LC-ωPBE-D3(BJ)/SMD//B3LYP-D4 gives the aqueous cleavage of the Si-O bond of SiF3-OPO(OH)2 (a cluster model of phosphosilicate glass) by HF with H3O⁺ (3 further explicit waters, etchant at 1 mol/L, its parts already together, associative path) (remark: this method missed its lab check; the change with temperature is unreliable) a decadic logarithm of the Eyring–Polanyi rate per bond in s⁻¹ at 80 °C with the pre-formed etchant complex at 1 mol dm⁻³ of 7.7.